First-principles data

- HgAl2GeAs4 [I-42m]: r²SCAN+rVV10 theoretical least direct gap 0.96 eV
- Be10AlCl3F20 [C2, no. 5]: HSE06 hybrid DFT theoretical least direct gap 6.99 eV
- Cu6GeSi2S9 [P1, no. 1]: HSE06 hybrid DFT theoretical least direct gap 1.61 eV, theoretical band gap with spin-orbit coupling 1.60 eV
- gold vanadium oxide (AuVO4) [Imma, no. 74]: HSE06 hybrid DFT theoretical least direct gap 0.74 eV